DFT results

* Pca2₁ HfO2 with 6.25% Sr on cation sites, compensated by vacancies on 3.12% of O sites, biaxially strained (-2%) (001) film, single Hf30Sr2O62 SQS, coherent polarization reversal by exchange of the polar and nonpolar spacer layers: LDA (remark: the same calculation in r2SCAN+rVV10 missed its lab check; real films switch at far lower fields) intrinsic coercive field from the path's steepest slope (forward) 9.9 MV/cm, intrinsic coercive field from the path's steepest slope (backward) 2.4 MV/cm
* wurtzite-type AlN with strontium substituted on 8.33% and germanium on 8.33% of the cation sites, σ = 0, Al40Sr4Ge4N48 SQS (one configuration), homogeneous P reversal, wurtzite → h-BN-like → inverted wurtzite: LDA (remark: the same calculation in r2SCAN+rVV10 missed its lab check; real films switch at far lower fields) intrinsic coercive field from the path's steepest slope (forward) 33.5 MV/cm, intrinsic coercive field from the path's steepest slope (backward) 33.1 MV/cm
* wurtzite AlN with Mg on 16.7% of the cation sites and Zr on 16.7% of the cation sites, (0001) film at +1% biaxial strain, one quasi-random Al32Mg8Zr8N48 cell, uniform polarization reversal through the layered hexagonal structure: r2SCAN+rVV10 (remark: this method missed its lab check; real films switch at far lower fields) intrinsic coercive field from the path's steepest slope (forward) 20.0 MV/cm, intrinsic coercive field from the path's steepest slope (backward) 19.4 MV/cm
* polar orthorhombic ZrO2 (space group Pca2_1) with 3.12% of the cations replaced by Mg and 6.25% by Nb, zero stress, one Zr29Nb2MgO64 SQS supercell, coherent switching, oxygen moving across the cation planes, Pbcm pathway: LDA (remark: the same calculation in r2SCAN+rVV10 missed its lab check; real films switch at far lower fields) intrinsic coercive field from the path's steepest slope (forward) 13.9 MV/cm, intrinsic coercive field from the path's steepest slope (backward) 14.0 MV/cm
* polar orthorhombic (Pca21) HfO2 with Ca on 3.12% of the cation sites and Nb on 6.25% of the cation sites, stress-free, one quasi-random Hf29Nb2CaO64 cell, uniform polarization reversal with oxygen crossing the cation planes, through Pbcm: PBEsol (remark: the same calculation in r2SCAN+rVV10 missed its lab check; real films switch at far lower fields) intrinsic coercive field from the path's steepest slope (forward) 18.8 MV/cm, intrinsic coercive field from the path's steepest slope (backward) 19.7 MV/cm
* magnesium-doped wurtzite BeO (41.7% of cation sites), σ = 0, Be28Mg20O48 SQS (one configuration), homogeneous P reversal, wurtzite → h-BN-like → inverted wurtzite: LDA (remark: the same calculation in r2SCAN+rVV10 missed its lab check; real films switch at far lower fields) intrinsic coercive field from the path's steepest slope (forward) 32.7 MV/cm, intrinsic coercive field from the path's steepest slope (backward) 40.2 MV/cm
* wurtzite-type AlN with magnesium substituted on 16.7% and silicon on 16.7% of the cation sites, film orientation (0001), biaxial strain 0%, one Al32Mg8Si8N48 SQS, switching path: uniform, via layered hexagonal: PBEsol (remark: the same calculation in r2SCAN+rVV10 missed its lab check; real films switch at far lower fields) intrinsic coercive field from the path's steepest slope (forward) 35.8 MV/cm, intrinsic coercive field from the path's steepest slope (backward) 36.0 MV/cm
* calcium-doped wurtzite ZnO (16.7% of cation sites), σ = 0, Zn40Ca8O48 SQS (one configuration), homogeneous P reversal, wurtzite → h-BN-like → inverted wurtzite: r²SCAN (remark: the same calculation in r2SCAN+rVV10 missed its lab check; real films switch at far lower fields) intrinsic coercive field from the path's steepest slope (forward) 14.3 MV/cm, intrinsic coercive field from the path's steepest slope (backward) 15.1 MV/cm